Calculations on Ti4SnS10 in C2/m (+1.2% biaxial strain in the (001) plane) with r2SCAN+D3(BJ) yield an energy relative to the unstrained cell of 1.476 meV/atom and a mean in-plane stress, positive in tension of 1.172 GPa.

Calculations on CrTi2NbN4 in No. 160 with DFT-PBEsol yield a formation energy of -1.42 eV per atom.